clean W(110) vs. amorphous SiO2 with 4.1 OH/nm², initial uptake of HfCl4 after the inhibitor p-toluidine (100 Pa; a full layer wherever it stays), partial pressure of the precursor: 10 Pa by transition-state theory on rev-vdW-DF2//r²SCAN+rVV10 (no better than guessing on published processes) (remark: this method missed its lab check on sticking probabilities; first steps on ideal surfaces, not a film's selectivity; one patch of a glass that a learned potential made; the limits are for a further step that takes 1 s or no time; the slab has a lower form; this approach missed its lab check on selectivity) → lower limit of log10 of the uptake rate on W(110) over that on SiO2 (150 °C) -11.9, lower limit of log10 of the uptake rate on W(110) over that on SiO2 (250 °C) -10.6, lower limit of log10 of the uptake rate on W(110) over that on SiO2 (350 °C) -9.1, upper limit of log10 of the uptake rate on W(110) over that on SiO2 (150 °C) -5.3, upper limit of log10 of the uptake rate on W(110) over that on SiO2 (250 °C) -4.9, upper limit of log10 of the uptake rate on W(110) over that on SiO2 (350 °C) -4.3